gas-phase dissociative electron attachment e⁻ + SeH(iPr) → Se(iPr)⁻ + H by CCSD(T)//ωB97X-D3(BJ) (remark: not checked against measurements) → thermochemical threshold energy at 0 K 1.33 eV
loss of F⁻ from IrOF₄ on gas-phase electron attachment to leave neutral IrOF₃ by PBE0-D3(BJ)//ωB97X-D3(BJ) (remark: not checked against measurements) → thermochemical threshold energy at 0 K -0.61 eV
gas-phase ion-pair formation e⁻ + GeMe3Br → GeMe3⁺ + Br⁻ + e⁻ by PBE0-D3(BJ)//ωB97X-D3(BJ) (remark: not checked against measurements) → thermochemical threshold energy at 0 K 6.87 eV
gas-phase dissociative ionization e⁻ + Mo(CO)5(PMe3) → Mo(CO)4(PMe3) + CO⁺ + 2 e⁻ by r2SCAN-D4//ωB97X-D3(BJ) (remark: not checked against measurements) → thermochemical threshold energy at 0 K 15.65 eV
loss of O⁻ from RuOBr₃ on gas-phase electron attachment to leave neutral RuBr₃ by ωB97M-V//ωB97X-D3(BJ) (remark: not checked against measurements; unsure, as CCSD(T) disagrees) → thermochemical threshold energy at 0 K 2.51 eV
gas-phase dissociative electron attachment e⁻ + BMe(OH2) → B(OH2)⁻ (as loosely held pieces) + CH3 by B2GP-PLYP-D3(BJ)//ωB97X-D3(BJ) (remark: not checked against measurements) → thermochemical threshold energy at 0 K -1.91 eV
Sb⁻ formation from gaseous Sb(CF₃) by electron attachment with loss of neutral CF₃ by ωB97M-V//ωB97X-D3(BJ) (remark: not checked against measurements) → thermochemical threshold energy at 0 K 1.06 eV
electron-impact fragmentation of MoOS gas into the cation MoO⁺ and the atomic anion S⁻ by B2GP-PLYP-D3(BJ)//ωB97X-D3(BJ) (remark: not checked against measurements; a ground state's spin is unsure) → thermochemical threshold energy at 0 K 10.39 eV
the gas-phase dissociative ionization e⁻ + MoCpCl(CO) → MoCp(CO)⁺ + Cl + 2 e⁻ by B2GP-PLYP-D3(BJ)//ωB97X-D3(BJ) (remark: not checked against measurements) → thermochemical threshold energy at 0 K 10.91 eV
gas-phase dissociative ionization e⁻ + BEt3 → BEt2⁺ + C2H5 + 2 e⁻ by ωB97M-V//ωB97X-D3(BJ) (remark: not checked against measurements) → thermochemical threshold energy at 0 K 10.06 eV
the gas-phase dissociative electron attachment e⁻ + AsBr3 → AsBr2⁻ + Br by PBE0-D3(BJ)//ωB97X-D3(BJ) (remark: not checked against measurements; a ground state's spin is unsure) → thermochemical threshold energy at 0 K 0.78 eV
electron-impact fragmentation of TaH₂Cl₃ gas into the cation TaH₂Cl₂⁺ and the atomic anion Cl⁻ by PBE0-D3(BJ)//ωB97X-D3(BJ) (remark: not checked against measurements) → thermochemical threshold energy at 0 K 8.38 eV
gas-phase electron–InCl₃(PH₃) collision process yielding the InCl₂(PH₃)⁺ fragment ion, a neutral Cl atom and 2 free electrons by PBE0-D3(BJ)//ωB97X-D3(BJ) (remark: not checked against measurements) → thermochemical threshold energy at 0 K 10.84 eV
the gas-phase dissociative ionization e⁻ + Mo(NtBu)2H2 → Mo(NtBu)2H⁺ + H + 2 e⁻ by B2GP-PLYP-D3(BJ)//ωB97X-D3(BJ) (remark: not checked against measurements) → thermochemical threshold energy at 0 K 9.31 eV
gas-phase dissociative ionization e⁻ + Zn(dmae)2 → Zn(dmae)⁺ + dmae + 2 e⁻, dmae: 2-dimethylaminoethoxo by r2SCAN-D4//ωB97X-D3(BJ) (remark: not checked against measurements) → thermochemical threshold energy at 0 K 10.54 eV
the gas-phase dissociative electron attachment e⁻ + Ni(CO)(CNMe) → Ni(CNMe)⁻ + CO, CNMe: methyl isocyanide by CCSD(T)//ωB97X-D3(BJ) (remark: not checked against measurements; some of this molecule's thresholds have a large triples correction) → thermochemical threshold energy at 0 K 2.23 eV